Calculated properties

reaction Al(CH3)2Cl* → Al(CH3)Cl* + CH3* on Al-terminated θ-CuAl2(001) precovered with 2.2 Me-amd per nm², 1.83 nm² cell, Me-amd: N,N'-dimethylacetamidinate by RPBE//rev-vdW-DF2 (remark: the layer has a lower arrangement that the search missed; the barrier may be too high, as the path starts above the reactants' lowest state; counts from the reactant's rearranged layer; the top may be too high, as its layer is in a higher form than the reactant's; the clean surface's cell may differ in width) => change in transition-state energy from the clean surface, with both energies relative to the gas 1.44 eV
the gas-phase oxidative addition IrCl3 + SiH2Cl2 → IrH(SiHCl2)Cl3 by r2SCAN-D4//ωB97X-D3(BJ) (remark: the same calculation in ωB97M-V missed its lab check on activation energies; strong spin-orbit coupling is left out) => TS enthalpy at 298 K vs. separated reactants (triplet path, step 2 of 2) -83.1 kJ mol⁻¹
F-terminated β-Ga2O3(010) (11.6 F/nm²), ligand transfer F* + SiCl(CH3)3 → Cl* + SiF(CH3)3, which hands Cl to a top Ga atom (originally bonded to 3 F and 2 O), 1.37 nm² cell by HSE06-D3(BJ)//r2SCAN+rVV10 (remark: r2SCAN+rVV10 missed its lab check on barriers; a more strongly bound state lies off this path; the surface is metastable, as it has a lower form) => max_(i<j) (E_j − E_i) along the reaction path, including desorption 0.84 eV
cobalt disilicide (space group Fm-3m), Re incorporated on the Co sublattice (Re_Co), rich limits set by the pure elements or spontaneous vacancies, ignoring other compounds by RPBE on r2SCAN geometries (remark: not checked against measurements) => dissolution energy of Re from bulk Re (Co-rich) 2.25 eV, dissolution energy of Re from bulk Re (Si-rich) 1.01 eV